{"formula": "Cr2V3Se6", "sg": "No. 146", "xc": "r²SCAN", "formation energy [eV per atom]": -0.96}
{"formula": "Ca8N5", "sg": "F-43m", "xc": "r²SCAN", "formation energy [eV per atom]": -0.90}
{"formula": "Lu2CSb", "sg": "P63/mmc", "xc": "r²SCAN", "formation energy [eV per atom]": -0.83}
{"formula": "rock salt yttrium antimonide", "sg": "No. 225", "case": "nonmagnetic calculation", "xc": "PBE", "formation energy [eV per atom]": -1.18, "experiment": "YSb (NaCl type, Fm-3m): formation enthalpy = -53 kcal/mol"}
{"formula": "YSc2Hf6", "sg": "No. 12", "case": "nonmagnetic calculation", "xc": "r²SCAN", "formation energy [eV per atom]": 0.06}
{"formula": "Fe2SeS", "sg": "No. 99", "xc": "r2SCAN+rVV10", "formation energy [eV per atom]": -0.46}
{"formula": "Zr5PdSb3", "sg": "No. 193", "xc": "r²SCAN", "formation energy [eV per atom]": -0.83}
{"formula": "ScRhS3", "sg": "No. 12", "xc": "r²SCAN", "formation energy [eV per atom]": -1.33}
{"formula": "CaCuAs2", "sg": "P4/nmm", "xc": "r²SCAN", "formation energy [eV per atom]": -0.66}
{"formula": "Lu3Pt3AlSi2", "sg": "P-62m", "xc": "r²SCAN", "formation energy [eV per atom]": -1.21}
{"formula": "KLiMgTe2", "sg": "No. 156", "xc": "r²SCAN", "formation energy [eV per atom]": -1.22}
{"formula": "FeBeB", "sg": "No. 63", "xc": "r²SCAN", "formation energy [eV per atom]": -0.21}
{"formula": "TiMoCrB6", "sg": "R3m", "case": "no spin", "xc": "r²SCAN", "formation energy [eV per atom]": -0.61}
{"formula": "KLiWCl6", "sg": "No. 47", "xc": "r2SCAN+U", "formation energy [eV per atom]": -1.41}
{"formula": "RbTlCl4", "sg": "No. 88", "xc": "r²SCAN", "formation energy [eV per atom]": -1.38}
{"formula": "Mn3GeC", "sg": "Pm-3m", "case": "no spin", "xc": "r²SCAN", "formation energy [eV per atom]": 0.32}